Calculated properties

Calculations on rhombohedral Pt₃TeSe₃ (R3m, rhombohedral) with vdW-DF3-opt2 yield a net magnetization of 0.00 μ_B/atom.
Calculations on monoclinic LiSbO₂ (C2/c, monoclinic) with r2SCAN+rVV10 yield a net magnetization of 0.00 μ_B/atom.
Calculations on TiNb2Te6 (R-3) with vdW-DF-cx yield a net magnetization of 0.00 μ_B/atom.
With r2SCAN+rVV10, we obtain for LiAl6Si (R-3m) a net magnetization of 0.00 μ_B/atom.
With DFT-r2SCAN, we obtain for orthorhombic Y₃CN (Imm2, orthorhombic) a net magnetization of 0.00 μ_B/atom.
With DFT-r2SCAN, we obtain for Sc2NF3 (R-3m) a net magnetization of 0.00 μ_B/atom.
Calculations on CsTiWO4(AsO4) (P3) with DFT-r2SCAN yield a net magnetization of 0.00 μ_B/atom.
Calculations on hexagonal Rh₃SnGe₂ (P6̄2m, hexagonal) with DFT-r2SCAN yield a net magnetization of 0.00 μ_B/atom.
Calculations on rhombohedral GaMoF₆ (R3̄, rhombohedral) with r2SCAN+U+rVV10 (remark: the magnetic order is undecided) yield a net magnetization of 0.00 μ_B/atom.
With DFT-r2SCAN, we obtain for cubic LiNb₃ (Pm3̄n, cubic) a net magnetization of 0.00 μ_B/atom.
With r2SCAN+rVV10, we obtain for monoclinic NbVTe₂Cl₆O₂F₈ (Pm, monoclinic) a net magnetization of 0.00 μ_B/atom.
Calculations on orthorhombic LiTi₂N₃ (Immm, orthorhombic) with DFT-r2SCAN yield a net magnetization of 0.00 μ_B/atom.
With DFT-r2SCAN, we obtain for orthorhombic AgCd₃ (Pmmn, orthorhombic) a net magnetization of 0.00 μ_B/atom.
With PBE0, we obtain for cubic BaSrGaNbO₆ (F4̄3m, cubic) a net magnetization of 0.00 μ_B/atom.
Calculations on AlC2P (P-4m2) with DFT-r2SCAN yield a net magnetization of 0.00 μ_B/atom.
With DFT-r2SCAN, we obtain for cubic Li₂CuSn (F4̄3m, cubic) a net magnetization of 0.00 μ_B/atom.
With r2SCAN+rVV10, we obtain for wurtzite InAs (P63mc) a net magnetization of 0.00 μ_B/atom.
With DFT-r2SCAN, we obtain for rhombohedral Hf₂BN (R3̄m, rhombohedral) a net magnetization of 0.00 μ_B/atom.
With DFT-r2SCAN, we obtain for rhombohedral gallium monosulfide (R3m, rhombohedral) a net magnetization of 0.00 μ_B/atom.
With r2SCAN+U, we obtain for orthorhombic dipotassium ferrate (Pnma, orthorhombic) (remark: the magnetic order is undecided) a net magnetization of 0.00 μ_B/atom.
With r2SCAN+rVV10, we obtain for rhombohedral HgInPSe (R3m, rhombohedral) a net magnetization of 0.00 μ_B/atom.
With DFT-r2SCAN, we obtain for monoclinic Si₃O₆I (C2/m, monoclinic) a net magnetization of 0.00 μ_B/atom.
With DFT-PBEsol, we obtain for tetragonal MgHg₂ (I4/mmm, tetragonal) a net magnetization of 0.00 μ_B/atom.
Calculations on Hf2BeSi (Amm2) with DFT-r2SCAN yield a net magnetization of 0.00 μ_B/atom.